Computed values

[PBE] Ga2CO (#156), at 7.5 gigapascals: DOS within ~0.2 eV of EF = 0.123 states/eV per atom
[LDA] Fe2RuLaO6 (#146) (remark: doubtful): DOS within ~0.2 eV of EF = 0.611 states/eV per atom, degree of spin polarisation around EF = -66.28 %, largest atomic spin magnetic moment = 3.365 μB
[r2SCAN] TiSi (#65), +3% equibiaxial strain in (010): DOS within ~0.2 eV of EF = 0.469 states/eV per atom
[PBEsol] CuAl2Mo2 (#107): DOS within ~0.2 eV of EF = 0.665 states/eV per atom
[LDA] ReMoTe4 (#187): DOS within ~0.2 eV of EF = 0.680 states/eV per atom, largest atomic spin magnetic moment = 0.075 μB, degree of spin polarisation around EF = 3.68 %
[RPBE] NiCo4Fe5 (#65), +0.8% equibiaxial strain in (001): DOS within ~0.2 eV of EF = 0.896 states/eV per atom, degree of spin polarisation around EF = -69.01 %, largest atomic spin magnetic moment = 2.778 μB
[PBE] cubic perovskite IrBaO3: DOS within ~0.2 eV of EF = 0.937 states/eV per atom, polycrystalline shear modulus in the Voigt-Reuss-Hill approximation = 56.95 GPa, VRH Young's modulus = 152.8 GPa, elastic constant C11 = 213.9 GPa, elastic constant C12 = 133.9 GPa, elastic constant C44 = 72.16 GPa
[optB88-vdW] RhLaGe3 (#107), +1.5% equibiaxial strain in (110): DOS within ~0.2 eV of EF = 0.321 states/eV per atom, elastic strain energy = 4.365 meV per atom, mean in-plane stress σ∥ (positive = tensile) = 2.184 GPa
[PBE] ordered W0.5Mo0.5N (#164), +0.5% equibiaxial strain in (0001): DOS within ~0.2 eV of EF = 0.447 states/eV per atom, ⟨vF⟩ = 7.186 10⁵ m/s, elastic strain energy = 0.846 meV per atom, mean in-plane stress σ∥ (positive = tensile) = 3.192 GPa
[LDA (VWN)] ordered Ta0.8Nb0.2C (#166), -3% uniaxial deformation along [0001], cell otherwise fixed: DOS within ~0.2 eV of EF = 0.351 states/eV per atom
[PBEsol] Ni2OsSi (#225): DOS within ~0.2 eV of EF = 1.062 states/eV per atom, ⟨vF⟩ = 2.043 10⁵ m/s
[PBEsol] RhHfSiP (#129): DOS within ~0.2 eV of EF = 0.403 states/eV per atom
[PBE] BaSi (#63): DOS within ~0.2 eV of EF = 0.309 states/eV per atom
[r²SCAN+rVV10] MoZrSe3Te (#156), under biaxial strain of -2.4% in the (0001) plane, other dimensions fixed: DOS within ~0.2 eV of EF = 0.439 states/eV per atom, elastic strain energy = 11.63 meV per atom, mean in-plane stress σ∥ (positive = tensile) = -3.103 GPa
[PBE] Pb3Si (R3m): DOS within ~0.2 eV of EF = 0.300 states/eV per atom, ⟨vF⟩ = 5.487 10⁵ m/s
[r2SCAN] LiMg2Ag (Fm-3m), +1.5% uniaxial strain along [111], other dimensions held: DOS within ~0.2 eV of EF = 0.323 states/eV per atom, ⟨vF⟩ = 10.92 10⁵ m/s, elastic strain energy = 0.997 meV per atom, applied uniaxial stress (σ > 0 for tension) = 1.429 GPa
[rev-vdW-DF2] rock-salt YSb (Fm-3m): DOS within ~0.2 eV of EF = 0.142 states/eV per atom, polycrystalline shear modulus in the Voigt-Reuss-Hill approximation = 38.41 GPa, VRH Young's modulus = 95.73 GPa, elastic constant C11 = 155.3 GPa, elastic constant C12 = 16.59 GPa, elastic constant C44 = 25.30 GPa
[PBEsol] rock-salt TiN (#225): DOS within ~0.2 eV of EF = 0.401 states/eV per atom, ⟨vF⟩ = 7.362 10⁵ m/s, polycrystalline shear modulus in the Voigt-Reuss-Hill approximation = 199.9 GPa, VRH Young's modulus = 491.3 GPa, elastic constant C11 = 641.5 GPa, elastic constant C12 = 131.6 GPa [experiment: shear modulus = 173 GPa (Brillouin scattering), Young's modulus = 440 GPa, C11 = 625 GPa (cubic), C12 = 165 GPa (cubic)]
[LDA] body-centered cubic W: DOS within ~0.2 eV of EF = 0.464 states/eV per atom, ⟨vF⟩ = 8.429 10⁵ m/s
[PBEsol] VHfSiN (R3m): DOS within ~0.2 eV of EF = 0.639 states/eV per atom, ⟨vF⟩ = 3.310 10⁵ m/s
[LDA] Al8Zr (#139), cell parameters taken from ZrGa8: DOS within ~0.2 eV of EF = 0.494 states/eV per atom
[PBE] Al2PtCo (#123), cell parameters taken from CoNiAl2: DOS within ~0.2 eV of EF = 0.366 states/eV per atom, ⟨vF⟩ = 5.973 10⁵ m/s, degree of spin polarisation around EF = 10.94 %, largest atomic spin magnetic moment = 0.703 μB
[PBE+rVV10L] Hf2TaS3Se3 (P3m1), -3.6% biaxial strain in the (0001) plane: DOS within ~0.2 eV of EF = 0.313 states/eV per atom
[PBEsol] FeCo8Ni (P3m1): DOS within ~0.2 eV of EF = 0.952 states/eV per atom, degree of spin polarisation around EF = -53.53 %, largest atomic spin magnetic moment = 2.187 μB
[LDA] GeMoCSn (#160): DOS within ~0.2 eV of EF = 0.793 states/eV per atom, ⟨vF⟩ = 4.097 10⁵ m/s
[PBE] MoCrN2 (#156): DOS within ~0.2 eV of EF = 0.581 states/eV per atom, degree of spin polarisation around EF = 39.40 %, largest atomic spin magnetic moment = 2.003 μB
[PBE+D3(BJ)] SnSSe (#160), cell parameters taken from WSSe: DOS within ~0.2 eV of EF = 0.571 states/eV per atom, ⟨vF⟩ = 7.332 10⁵ m/s
[PBEsol] CrKAs (#129): DOS within ~0.2 eV of EF = 0.834 states/eV per atom, largest atomic spin magnetic moment = 1.884 μB
[revPBE] PbCuO2, two-dimensional structure: DOS within ~0.2 eV of EF = 0.243 states/eV per atom
[r²SCAN+rVV10] PbMn (#198) (remark: not the ground state): DOS within ~0.2 eV of EF = 0.516 states/eV per atom, degree of spin polarisation around EF = -38.00 %, largest atomic spin magnetic moment = 4.010 μB
[SCAN] Mo2TaN3 (#164), at 6 gigapascals: DOS within ~0.2 eV of EF = 0.539 states/eV per atom
[r2SCAN] MoV2N3 (#71): DOS within ~0.2 eV of EF = 0.832 states/eV per atom